Simulation summary

According to PBE0-D3(BJ)//ωB97X-D3(BJ), the gas-phase reaction MoOCl4 + Si(CH3)(OSiH3)3 → MoO(CH3)Cl3 + SiCl(OSiH3)3 (second reactant: a molecular model of a methyl; surface modeled: a low-k organosilicate) (remark: not checked against measurements) has a reaction enthalpy at 298 K of 0.5 kJ/mol. According to optB88-vdW//PBE0-D3(BJ), the gas-phase reaction Al(C2H5)2Cl → Al(C2H5)(CH2)Cl + CH3 (remark: not checked against measurements) has a reaction enthalpy at 298 K of 333.5 kJ/mol. At the CCSD(T)//ωB97X-D3(BJ) level, the gas-phase proton-transfer reaction AlH(CH3)2 + HI → AlH(CH3)I + CH4 shows a reaction enthalpy at 298 K of -158.5 kJ/mol. According to RPBE//PBE0-D3(BJ), the gas-phase reaction CH3CH2CH2CH3 → CH3CHCHCH3 + H2 (remark: not checked against measurements) has a reaction enthalpy at 298 K of 95.8 kJ/mol.